First-principles data

formula, symmetry, theory, result
Y₅ScMg₄, P4/mmm, DFT-r2SCAN, Vzz(Sc) 1.00 ×10²¹ V/m²; (Vxx − Vyy)/Vzz at the Sc site 0.00; unsigned quadrupole coupling constant (QCC) of Sc 5.34 MHz; position of the highest-frequency peak in the scandium NQR spectrum 1.14 MHz
VCr, Imma, DFT-r2SCAN, unsigned quadrupole coupling constant (QCC) of Cr 1.51 MHz; position of the highest-frequency peak in the chromium NQR spectrum 0.802 MHz
Sr5Au2O8, I4/mmm, DFT-r2SCAN, in-plane (ab) hole effective mass 1.4 m_e; c-axis hole effective mass 3.4 m_e
V₄AuGaN₂, P6̄m2, DFT-r2SCAN, average partial charge on vanadium by Bader partitioning 1.28 e; average partial charge on gold by Bader partitioning -0.92 e; average partial charge on gallium by Bader partitioning -0.69 e; average partial charge on nitrogen by Bader partitioning -1.76 e
Ca3Ge2N2, P21/m, DFT-r2SCAN, reflection dip wavelength λ_dip 430 nm; dip reflectance 29 %
Pd₆CuSb, C2/m, DFT-r2SCAN, unsigned quadrupole coupling constant (QCC) of Sb 77.3 MHz; position of the highest-frequency peak in the antimony NQR spectrum 22.5 MHz
ScRuCuIn, Pmmm, DFT-r2SCAN, Sc 3d partial density of states at the Fermi level per eV per Sc atom 0.49; Ru 4d partial density of states at the Fermi level per eV per Ru atom 0.70; Cu 3d partial density of states at the Fermi level per eV per Cu atom 0.12; In 5s partial density of states at the Fermi level per eV per In atom 0.040; In 5p partial density of states at the Fermi level per eV per In atom 0.32
Cs₄Sb₂O₅, Cm, r²SCAN+rVV10, conduction-band density-of-states effective mass 2.0 m_e; effective density of states for electrons at T = 300 K 7e+19 per cm³; spacing of the two lowest CBs 0.12 eV; hole effective mass 3.1 m_e; mdh* 3.0 m_e; valence band effective density of states Nv at 300 K 1.3e+20 per cm³
RbLuS₂, R3̄m, r²SCAN+rVV10, B/G 1.56; speed of sound (longitudinal) 4.26 km s⁻¹; transverse speed of sound 2.51 km s⁻¹; average acoustic velocity 2.78 km s⁻¹; characteristic Debye temperature Θ 280 K; amorphous limit of the lattice thermal conductivity 0.59 W m-1 K-1
YPdPt₂, P4/mmm, DFT-r2SCAN, shear modulus G 66.4 GPa; modulus of elasticity 176 GPa; Poisson's ratio (μ) 0.33; volumetric mass density 14.1 g/cc; inverse volume compressibility 169 GPa; universal anisotropy 0.56
Sr₂PtSn₃, Fmmm, DFT-r2SCAN, bare conduction-electron plasma energy Ep 2.98 eV; lowest bare plasma energy over all polarisations 2.20 eV; lowest plasmon energy 11.75 eV; solar absorptance αs (opaque) 54 %; visible light transmittance of a 10 nm film 32 %; spectral width of the hyperbolic regime 0.00 eV
Pd₂AgZn₃, P4/mmm, DFT-r2SCAN, E_f -0.40 eV/atom
LaRhPtGe₂, P4/nmm, DFT-r2SCAN, density of states at the Fermi level with spin-orbit coupling 0.39 per eV per atom
Ca₅Pd₄, C2/m, DFT-r2SCAN, L* 76; a* (CIELAB colour) 2; b* 8; CIELAB chroma C* 9
NiZn, C2/m, DFT-r2SCAN, imaginary part of the interband dielectric function at 3 eV 9.5; imaginary part of the interband dielectric function at 5 eV 7.2
α-zinc metaphosphate, C2/c, DFT-r2SCAN, C44 54.8 GPa; C55 48.8 GPa; C66 34.1 GPa; C15 13.1 GPa; C25 1.1 GPa; C35 -30.7 GPa
La₃Cu₂Sn₇, Cmmm, DFT-r2SCAN, E_f -0.56 eV/atom
Mg₇Zn₃, P6₃mc, DFT-r2SCAN, imaginary part of the interband dielectric function at 0.5 eV 193; imaginary part of the interband dielectric function at 0.75 eV 107; imaginary part of the interband dielectric function at 1 eV 81; imaginary part of the interband dielectric function at 1.25 eV 54; imaginary part of the interband dielectric function at 1.5 eV 35; imaginary part of the interband dielectric function at 2 eV 18
YScCu₂, P4/mmm, DFT-r2SCAN, average Bader volume per Y atom 16.8 Å^3; average Bader volume per Sc atom 11.7 Å^3; average Bader volume per Cu atom 23.4 Å^3
CaIn3, I4/mmm, DFT-r2SCAN, Vzz(Ca) 0.30 ×10²¹ V/m²; (Vxx − Vyy)/Vzz at the Ca site 0.00; unsigned quadrupole coupling constant (QCC) of Ca 0.295 MHz; position of the highest-frequency peak in the calcium NQR spectrum 0.063 MHz
Ti(HPO₄)₂·H₂O, P2₁/c, r²SCAN+rVV10, average partial charge on titanium by Bader partitioning 2.48 e; average partial charge on hydrogen by Bader partitioning 0.65 e; average partial charge on phosphorus by Bader partitioning 3.90 e; average partial charge on oxygen by Bader partitioning -1.43 e
Ni₂PdSe₄, P1̄, DFT-r2SCAN, average partial charge on nickel by Bader partitioning 0.44 e; average partial charge on palladium by Bader partitioning 0.26 e; average partial charge on selenium by Bader partitioning -0.29 e
SrGa2AlGe, Imm2, DFT-r2SCAN, imaginary part of the interband dielectric function at 3 eV 18; imaginary part of the interband dielectric function at 5 eV 5.9
Y₂RuGa₂, C2/m, DFT-r2SCAN, shear modulus G 29.3 GPa; modulus of elasticity 79.0 GPa; Poisson's ratio (μ) 0.35; volumetric mass density 6.60 g/cc; inverse volume compressibility 83.7 GPa; universal anisotropy 4.6